Computed values

PBEsol run on FeIr2Pt (I-4m2) finished: bulk modulus = 292 GPa
TM run on CdHgS2 (Cmmm) finished: alloy formation enthalpy from the P42/mnm parent compounds HgS and CdS = 4.938 meV atom⁻¹
r2SCAN+SOC run on BaMg3 (Fm-3m), (110) surface, 11.0 Å film finished: work function Φ = 2.40 eV
r2SCAN-L run on YRu4P2(001) (P42/mnm), 5.6 Å slab (remark: doubtful: it includes the strain energy of another functional's geometry) finished: γ_surf = 2.12 J/m^2
r2SCAN run on CaAl2O4 (P21/m), Ti substituting for Al (site 2 of 2), 1 in 16 finished: total magnetization of the cell = 1 μB, maximum local spin moment = 0.688 μB
HLE16 run on Mg2Hg2STe3 (Pm) finished: electron band mass = 0.20 mₑ
r2SCAN+SOC run on MgHfAs2 (R3m), (11-20) surface, 5.7 Å film finished: E_vac − E_CBM = 4.50 eV
r2SCAN run on Y3FeAl3Sn2(10-10) (P-62m), 12.4 Å slab finished: γ_surf = 1.15 J/m^2
r2SCAN run on CaCoNi2Ga4(11-20) (R-3m), 4.0 Å slab finished: work function Φ = 4.20 eV
r2SCAN run on Y2Pd4GaSn3 (C222), Pd-site Cu (site 2 of 3), site fraction 1/12 finished: substitutional energy = 0.84 eV
HSE06 run on GdS2 (P21/c) finished: maximum local spin moment = 7.015 μB
r2SCAN+rVV10 run on Ti6CoCu (I4/mmm), (100) surface, 8.4 Å film finished: theoretical band gap E_g = 0.00 eV
HSEsol run on PbSnMgSe3 (C2) finished: theoretical band gap E_g = 0.69 eV
HSE06 run on NbW4Mo(11-20) (P3m1), 9.0 Å slab (remark: doubtful) finished: DOS near E_F (about ±0.2 eV) = 0.500 states/eV per atom
PBEsol run on HfIn2, film, in (001) orientation,, thickness ≈ 13 Å, Al substituted for the outermost In finished: mean nearest-neighbour distance = 2.999 Å, vertical height h between the lowest and highest atoms = 11.38 Å, nearest-neighbour distance from a substitution site to the rest of the slab = 3.097 Å
r2SCAN run on RuNi5 (Amm2) finished: magnetic moment = 0.80 μB/atom
optB88-vdW run on Sr3Au2 (R-3), Au-site Ga, site fraction 1/12 (remark: doubtful: it includes the strain energy of another functional's geometry) finished: substitutional energy = 1.15 eV
PBEsol run on Zr2Ti3Si4 (P21/c), (010) surface, 6.8 Å film finished: work function Φ = 3.31 eV
PBEsol run on GaAl2N3(010) (Cc), 9.4 Å slab finished: E_vac − E_VBM = 5.82 eV
r2SCAN+D3(BJ)-ATM run on Hf3RhPd2Al3(10-10) (P-62m), 18.6 Å slab finished: DOS near E_F (about ±0.2 eV) = 0.582 states/eV per atom
HSE06 run on MoCo5(10-10) (P-62m), 15.1 Å slab finished: magnetic moment = 1.53 μB/atom
r2SCAN run on Ti12Zn3Sn (Im-3m) finished: DOS near E_F (about ±0.4 eV) = 1.109 states/eV per atom, alloy formation enthalpy from the Pm-3m parent compounds Ti3Sn and Ti3Zn = -2.888 meV atom⁻¹
LDA run on In3GaO6 (R-3), Ga-site Mg (site 1 of 2), site fraction 1/4 finished: total magnetization of the cell = 0.999 μB, maximum local spin moment = 0.060 μB
MACE-MPA-0 (machine-learned potential) run on Ba7Bi3O2 (I4/mmm), neutral interstitial N, relative to the pure elements, supercell of 24 atoms finished: defect formation enthalpy ΔH_f = 0.51 eV